Computed values

Crystal, Space group, Case, Theory, Remark, Surface energy σ [J m-2], experiment
B20 CoGe(001) surface, P2_13, 9.3 Å film, GGA-PBEsol, doubtful: it includes the strain energy of another functional's geometry, 1.6, -
ZrTiSi2(010) surface, P2_1/m, 7.4 Å film, LDA, doubtful: it includes the strain energy of another functional's geometry, 2.2, -
CdZnSSe(11-20) surface, R3m, 4.1 Å film, GGA-PBE, -, 0.2, -
Pb3Sn2S5(010) surface, C2/m, 6.3 Å film, GGA-PBEsol, doubtful: it includes the strain energy of another functional's geometry, 0.6, -
BaCuRuAs2, I-4m2, "(100) surface, 8.3 Å film", GGA-PBE, -, 0.6, -
Ga3Al2PSb4(100) surface, Imm2, 8.5 Å film, SevenNet-l3i5 (machine-learned potential), -, 0.5, -
NbMoCN(11-20) surface, P3m1, 8.8 Å film, SevenNet-0 (machine-learned potential), -, 1.6, -
orthorhombic ZnGeN2(100) surface, -, 13.8 Å film, GGA-PBEsol, doubtful: it includes the strain energy of another functional's geometry, 1.7, -
rutile TiO2(001) surface, -, 4.4 Å film, PW91, -, 2.0, "TiO2 (rutile, P42/mnm): mean surface energy 2.2 J/m² (calorimetry)"
Hf2Zr2CN3(11-20) surface, R3m, 6.4 Å film, r²SCAN, doubtful: it includes the strain energy of another functional's geometry, 3.1, -
hexagonal close-packed Re(11-20) surface, -, 5.5 Å film, r²SCAN, doubtful: it includes the strain energy of another functional's geometry, 3.3, -
ScIn2AlN4(010) surface, Cm, 3.4 Å film, r2SCAN+SOC, doubtful: it includes the strain energy of another functional's geometry, 1.4, -
BeCd4Se2Te3(010) surface, Cm, 8.6 Å film, GGA-PBEsol, -, 0.3, -
InGaAl2P4(010) surface, Cm, 5.9 Å film, GGA-PBEsol, -, 0.9, -
TiB, Pnma, "(001) surface, 9.1 Å film", CHGNet 0.3.0 (machine-learned potential), -, 2.1, -
body-centered cubic W(111) surface, -, 3.6 Å film, GGA-PBE, -, 3.5, "W (bcc, Im-3m): mean surface energy 2.8 J/m²"
GaAl2(001) surface, Immm, 17.4 Å film, rev-vdW-DF2, doubtful: it includes the strain energy of another functional's geometry, 1.0, -
Na2ThF6(10-10) surface, P-62m, 15.6 Å film, r2SCAN+D4, doubtful: it includes the strain energy of another functional's geometry, 0.4, -
ordered chalcopyrite ZnSnP2(110) surface, -, 4.0 Å film, GGA-PBE, doubtful: it includes the strain energy of another functional's geometry, 0.6, -
Na2SeO(110) surface, P4/mmm, 8.2 Å film, MACE-MPA-0 (machine-learned potential), -, 0.3, -
Al2GaAs3(100) surface, I-4m2, 10.0 Å film, PET-MAD-S 1.6 (machine-learned potential), -, 0.8, -
CoAgCu2(11-20) surface, P-6m2, 6.5 Å film, MACE-MPA-0 (machine-learned potential), -, 1.1, -
rocksalt TiN(001) surface, -, 16.8 Å film, GGA-PBEsol, -, 1.5, -
hcp Pb(0001) surface, -, 8.9 Å film, MEAM (force field), -, 0.4, "Pb (fcc, Fm-3m): mean surface energy 0.56 J/m²"
ScNbSi2(110) surface, Pmn2_1, 9.8 Å film, AM05, doubtful: it includes the strain energy of another functional's geometry, 1.9, -
GaSb-I(110) surface, -, 6.6 Å film, PET-OMat-S+D3(BJ) (machine-learned potential), -, 0.7, -
LaLuCO, R3m, "(11-20) surface, 7.1 Å film", r²SCAN, doubtful: it includes the strain energy of another functional's geometry, 1.4, -
anatase HfO2, I41/amd, "(100) surface, 7.9 Å film", MACE-MPA-0 (machine-learned potential), -, 1.0, -
hexagonal Ag2O(11-20) surface, -, 7.7 Å film, r²SCAN, -, 1.1, -
GeSiN2O(100) surface, P2_1, 19.2 Å film, PBE+D3(BJ), doubtful: it includes the strain energy of another functional's geometry, 1.9, -
θ-Al2O3(001) surface, -, 16.5 Å film, PET-OMat-S (machine-learned potential), -, 1.5, Al2O3 (phase not stated): mean surface energy 0.905 J/m² (face)
BAl2P2As(100) surface, Imm2, 9.2 Å film, SCAN, doubtful: it includes the strain energy of another functional's geometry, 1.0, -